Calculated properties

Crystal & Case & Theory & Remark & Result \\
\hline
gaseous SiH3(NHtBu) & name: (tert-butylamino)silane & binary-encounter-Bethe (BEB) theory on G0W0 levels//ωB97X-D3(BJ) & this method missed its lab check & peak electron-impact TICS 18.5 Å² \\
reaction SiH3N(CH3)2* → SiH2N(CH3)2* + H* on Si-terminated PtSi(011) (axes b < a < c) precovered with 3.8 PF3 per nm² & cell cross-section 1.58 nm^2 & optB88-vdW//rev-vdW-DF2 & the same calculation in rev-vdW-DF2 missed its lab check on clean surfaces' barriers; the layer rearranges into a lower form than its reference; counts from the reactant's rearranged layer & forward activation barrier from the adsorbed reactant 0.96 eV \\
otherwise adsorbate-free AlAs(110) & reaction SH* → S* + H* (decomposition of an adsorbed fragment; the group's H moves to a surface As atom that is three or more bonds from its site, and its S atom bonds to a surface Al atom that is two bonds from its site) at two bonded surface atoms (Al-SH and As-H), slab area 1.36 nm² per cell & r2SCAN+rVV10 & the saddle covers only part of the step; so low a frequency is only rough & TS imaginary frequency (lower bound) 107 cm-1 \\
c-indium oxide & Si atom occupying an O lattice site (Si_O), 1E20 defects/cm3 of charge +4, Si shifted off its lattice site (interstitial-like, adjacent vacancy), phonon scattering by carriers not included & PBEsol (partly with r2SCAN force constants) + T-matrix and Boltzmann transport & the same calculation in r2SCAN missed its lab check on dopants that give free carriers; the defect's scattering is probably a little low & κ_lat at room temperature with boundary scattering (L = 20 nm) 2.46 W/m·K; κ_lat at room temperature with boundary scattering (L = 100 nm) 3.14 W/m·K; κ_lat at room temperature with boundary scattering (L = 1000 nm) 4.34 W/m·K \\
diffusion of Mg within the plane of the Σ3 (112)/[1-10] symmetric tilt GB of FCC Al & - & PBEsol & the same calculation in r2SCAN missed its lab check & Ea along [1-10], with any defect formation energy included 0.97 eV; Ea along [11-1], with any defect formation energy included 1.25 eV \\
elementary step SiH3Cl* → SiH3* + Cl* on NiSi(111) (Ni/Si termination, CO precoverage 8.6 nm⁻²) & cell cross-section 1.16 nm^2 & RPBE//rev-vdW-DF2 & the surface itself rearranges; the barrier may be too high, as the path starts above the reactants' lowest state; the layer rearranges into a higher form than its reference, and a lower one may exist; the reactant is unbound in this method, so this means little & forward activation barrier from the adsorbed reactant 2.36 eV \\
a-InGaO (In:Ga = 1:2) & In atom (bonded to 5 O; 3.58 Å from the defect) at an O vacancy (charge 0; the missing O was bonded to 2 Ga; nearest metals Ga at 1.6 Å, Ga at 1.7 Å, Ga at 2.6 Å, In at 3.3 Å and In at 3.5 Å) & LAK on r2SCAN geometries & such values missed their lab check, which had only other elements; a learned potential made the glass & ¹¹⁵In quadrupolar coupling constant C_Q -195 MHz \\
aluminum nitride & Mn atom occupying an Al lattice site (Mn_Al), charge -1, spin 5/2, about C3v symmetry, nucleus: Al with 4 N at 1.84 to 1.91 Å, 3.12 Å from the atom with the most spin, mean of 6 alike & HSE06 & the isotropic part lacks core polarization & smallest-magnitude principal component of A(²⁷Al) 1.98 MHz; intermediate-magnitude principal value of the ²⁷Al hyperfine tensor 2.27 MHz; aluminum-27 A-tensor principal value with the largest magnitude 3.91 MHz \\